Compound	Space group	Theory	Remark	Energy relative to the composition-weighted average of CaO3 and CaS3 in their Aea2 forms [meV/atom]
Ca2S3O3	C2, #5	DFT-r2SCAN	doubtful: the cell and its end members may not have kept one structure	-200.7
CaSO2	Aea2, #41	DFT-r2SCAN	doubtful: the cell and its end members may not have kept one structure	-565.0